According to r2SCAN+D3(BJ), the point defect C_Ga in β-gallium monosulfide [P6₃/mmc] (6.25% C doping) has a lattice constant a of 3.559 Å, a lattice constant c of 15.32 Å, a mean distance from the doped site to its 4 nearest neighbours of 1.986 Å and a change in volume per atom of -2.342 %.
At the hybrid DFT (HSE06) level, the neutral point defect Ti_Mg in rhombohedral magnesium titanium indium sulfide (Mg₂TiIn₃S₈) [R-3m] (28 atoms per supercell) (remark: doubtful) shows a calculated widest gap near the Fermi level of 0.978 eV.
At the DFT (r2SCAN) level, a (110)-oriented surface of monoclinic palladium aluminum antimonide (Pd₈Al₂Sb) [C2/m] (11.6 Å thick film) shows a density of states within about 0.2 eV of the Fermi level of 0.378 states/eV per atom.
At the TM level, the point defect Au_Zn (site 2 of 3) in orthorhombic lanthanum zinc aluminum silicide (La₂Zn₄Al₃Si) [C222] (on 1 of 12 sublattice sites) (remark: doubtful: it includes the strain energy of another functional's geometry) shows a substitution energy of -0.73 eV.
According to DFT (r2SCAN), the point defect Zn_Mn in cubic intermetallic HfMn₄Al [F-43m] (on 1 of 16 sublattice sites) has a lattice constant a of 7.268 Å, a mean distance from the doped site to its 6 nearest neighbours of 2.525 Å and a change in volume per atom of 22.93 %.
According to DFT (PBEsol), La2Ag4AlCdIn2 [P4mm] has a density of states within about 0.4 eV of the Fermi level of 0.663 states/eV per atom.
At the DFT (LDA) level, the neutral point defect Fe_Ti in trigonal titanium iron aluminum silicide (Ti₃FeAl₃Si₂) [P31m] (27 atoms per supercell) shows a density of states within about 0.4 eV of the Fermi level of 0.696 states/eV per atom, a spin polarisation near the Fermi level of -12.93 % and a largest spin moment on one atom of 2.003 μB.
At the SG4 level, the neutral point defect v_Al in orthorhombic vanadium aluminum carbide (V₆Al₂C) [Immm] (vs. pure elements, 36 atoms/cell) (remark: doubtful: it includes the strain energy of another functional's geometry) shows a formation energy of 3.96 eV.
At the DFT (r2SCAN) level, the point defect N_O in tetragonal Ge₂La₂OY₂ [I4/mmm] (on 1 of 5 sublattice sites) (remark: doubtful: the average over energy may be far from the value at the Fermi level itself, and can even change the other way) shows a density of states within about 0.4 eV of the Fermi level of 0.706 states/eV per atom.
According to HISS, a (10-10)-oriented surface of hexagonal lanthanum gold aluminum silicide (La₃AuAl₃Si₂) [P-62m] (12.5 Å thick film) has a calculated band gap of 0.00 eV.
At the hybrid DFT (HSE06) level, a (100)-oriented tetragonal AsO₅Ta surface [P4/n] (16.6 Å thick film) shows a mean distance to the nearest neighbour of 1.716 Å, a distance between the film's outermost nuclei of 16.35 Å and a shortest distance between two atoms of 1.598 Å.
According to SevenNet-l3i5 (machine-learned potential), the neutral point defect V_Nb in tetragonal intermetallic Nb₂CrIr₉ [P4/mmm] (vs. pure elements, 48 atoms/cell) has a formation energy of 3.25 eV.
According to hybrid DFT (HSE06), hexagonal B₇CNb₄ [P-6m2] has a volume of 9.5 Å³/atom.
At the r2SCAN+SOC level, the neutral point defect V_Sr in tetragonal strontium gold antimonide (Sr₂AuSb) [P4/mmm] (vs. pure elements, 32 atoms/cell) (remark: doubtful: it includes the strain energy of another functional's geometry) shows a formation energy of 2.67 eV.
According to PET-OMat-S (machine-learned potential), a (010)-oriented monoclinic Ag₂CdS₃SiTe surface [Cm] (15.7 Å thick film) has a surface energy of 0.24 J/m2.
According to r2SCAN+D4, triclinic intermetallic Sr₃Zn₃Al [P-1] has a density of states within about 0.4 eV of the Fermi level of 0.651 states/eV per atom.
At the r2SCAN+D3(BJ) level, monoclinic ordered Hf₀.₅Ti₀.₅Se₁.₅Te₀.₅ [Pm] shows a density of states within about 0.2 eV of the Fermi level of 0.200 states/eV per atom.
At the r2SCAN-L level, the point defect Sn_Nb in trigonal niobium molybdenum nitride (NbMoN) [P3m1] (on 1 of 9 sublattice sites) shows a density of states within about 0.4 eV of the Fermi level of 0.634 states/eV per atom.
At the hybrid DFT (HSE06) level, orthorhombic ordered InP₀.₅As₀.₅ [Pca2₁] (remark: doubtful: the gap is so narrow that the bands may be crossed or inverted) shows a calculated band gap of 0.11 eV.
At the hybrid DFT (HSE06) level, a (110)-oriented cubic intermetallic CoFe surface [Pm-3m] (4.0 Å thick film) (remark: doubtful) shows a work function of 4.81 eV.
At the HISS level, the neutral point defect Mn_Sr in rhombohedral B₂MnO₆Sr [R-3] (40 atoms per supercell) shows a calculated widest gap near the Fermi level of 3.584 eV, a calculated gap between filled and empty levels of 3.584 eV, a net spin moment of the cell of 17 μB and a largest spin moment on one atom of 4.665 μB.
According to hybrid DFT (HSE06), the neutral point defect Rh_Bi in rhombohedral rhodium bismuth sulfide (RhBiS₂) [R-3m] (vs. pure elements, 28 atoms/cell) (remark: doubtful: it includes the strain energy of another functional's geometry) has a formation energy of -0.37 eV.
At the DFT (r2SCAN) level, orthorhombic intermetallic La₂PdCu₃Sn₄ [C222] shows a lattice constant a of 6.418 Å, a lattice constant b of 6.431 Å and a lattice constant c of 10.57 Å.
According to DFT (r2SCAN), the point defect Bi_Te in trigonal AgF₆Te [P-31c] (on 1 of 4 sublattice sites) has a density of states within about 0.4 eV of the Fermi level of 0.196 states/eV per atom.
At the HSE12 level, triclinic ordered In₀.₁₂₅Ga₀.₆₂₅Al₀.₂₅Sb [P1] shows a calculated widest gap near the Fermi level of 0.835 eV and a calculated gap between filled and empty levels of 0.835 eV.
At the DFT (r2SCAN) level, the (001) surface of Ta8Au [I4/mmm] (3.4 Å film) shows a mean distance to the nearest neighbour of 2.613 Å, a distance between the film's outermost nuclei of 1.676 Å and a shortest distance between two atoms of 2.472 Å.
At the hybrid DFT (HSE06) level, the point defect N_O (site 1 of 4) in monoclinic ordered LaTa₀.₅Nb₀.₅O₄ [C2] (on 1 of 16 sublattice sites) (remark: doubtful: it includes the strain energy of another functional's geometry) shows a substitution energy of 5.35 eV.
According to DFT (r2SCAN), a thin film exposing the (0001) face of elemental lithium (about 15 Å thick, with silver in place of the outermost lithium) has a density of states within about 0.2 eV of the Fermi level of 0.356 states/eV per atom.
At the DFT (PBEsol) level, the point defect Hf_Ti in hexagonal zirconium titanium gallium antimonide (Zr₃Ti₃GaSb₂) [P-62m] (16.7% Hf doping) shows a density of states within about 0.4 eV of the Fermi level of 0.584 states/eV per atom.
According to DFT (PBEsol), orthorhombic yttrium copper oxide (YCuO₃) [Pnma] has a volume of 11.1 Å³/atom.
At the DFT (LDA) level, the point defect Sn_Ga in cubic ordered In₀.₇₅Ga₀.₂₅Bi [P-43m] (on 1 of 4 sublattice sites) (remark: doubtful: it includes the strain energy of another functional's geometry) shows a substitution energy of -0.10 eV.
According to hybrid DFT (HSE06), the point defect S_B in rhombohedral BBa₂GePt₆ [R-3m] (on 1 of 4 sublattice sites) has a density of states within about 0.4 eV of the Fermi level of 0.272 states/eV per atom.